Calculated properties

r²SCAN gives HfZrTi2O8 (space group Cm) (-0.8% biaxial strain in the (001) plane) a conduction-band effective mass of 0.92 mₑ.

AK13 predicts that Al5PAs3Sb (space group C2, no. 5) (ordered, space group C2, 50% unlike pairs) has a conduction-band effective mass of 0.49 mₑ.